First-principles data

When a surface Mo atom (bonded to 10 Mo, and to 2 C of the adsorbate; 0.2 Å above the adsorbate-free surface's top heavy atom; one of 2 alike) beside intact adsorbed tricarbonyl(1,3-cyclohexadiene)ruthenium on pristine molybdenum (110) substrate (coverage 0.89 × 10¹⁴ cm⁻²) is calculated with PBEsol ΔSCF on r²SCAN+rVV10 geometries (remark: its lab check passed, but had no case like this), the binding energy of the Mo 3d5/2 photoemission line (zero at the Fermi level, calibrated using one measured line) is 227.88 eV and the EB(Mo 3d5/2) − EB(substrate Mo 3d5/2) is -0.01 eV.